Computed values

Calculations on single Ca atom on free-standing monolayer 1H-MoSe2 with a V_MoSe6 vacancy complex (one Mo and its six Se neighbours missing) with r2SCAN+rVV10 (remark: not checked against measurements; the empty opening is metastable; assumes that the spin changes freely; leaving the opening costs more) yield a ΔE‡ for passage through the sheet, relative to the landing site of 0.31 eV.

Calculations on Zn2SnO4 (P4122), with 12.5% of Sn replaced by Ge (1.5 × 10^21 cm^-3) (neutral dopants in a periodic supercell, undoped r2SCAN lattice parameters, without SOC) with LAK on r2SCAN geometries (remark: not checked against measurements) yield a ratio of doped to pristine conduction band velocity where EF would lie with one electron per dopant, corrected for the array's zone folding of 1.01, a spectral weight of the unfolded conduction band at the level corresponding to one electron per dopant of 99 %, a Ge character of the conduction band at the Fermi level corresponding to one electron per dopant of 2.1 % and a conduction-band character from the original atom on the dopant site before substitution, at the one-electron-per-dopant Fermi level of 2.8 %.